Calculated properties

SnV2O6(11-20) (space group P-31m, #162), 9.7 Å film by HSE06 hybrid DFT -> computed band gap 1.79 eV
LiMgPdSn-type SnCoFeTi(110), 6.3 Å film by DFT-LDA (remark: doubtful) -> density of states within about 0.2 eV of the Fermi level 1.172 states/eV per atom, spin polarisation near the Fermi level -26.86 %, largest spin moment on one atom 1.991 μB
BiIrS(100) (space group Pca2_1, #29), 6.1 Å film by MVS -> computed smallest direct gap 0.761 eV
VTaHfSi6 (space group P2, #3), arsenic at the silicon position (next to 1 Hf, 5 Si, 1 Ta and 3 V), 1 in 24 by WC -> density of states within about 0.4 eV of the Fermi level 0.304 states/eV per atom
ordered Cd0.5Hg0.5S (space group R3m, #160), copper at the mercury position, 1 in 7 by HSE06 hybrid DFT -> net spin moment of the cell 1 μB, largest spin moment on one atom 0.375 μB
MnLiNaS2 (space group P1, #1), neutral lithium vacancy defect, 30-atom cell by WC (remark: doubtful) -> net spin moment of the cell 0.398 μB, largest spin moment on one atom 4.133 μB
Ta4CoSi (space group I422), neutral Ta-on-Si antisite, 24-atom cell by r2SCAN meta-GGA -> mean outward shift of the defect site's first shell of neighbours 0.073 Å, largest shift of a host atom 0.106 Å
In2IrLa(001) (space group Cmcm, #63), 4.1 Å film by rev-vdW-DF2 -> work function 3.94 eV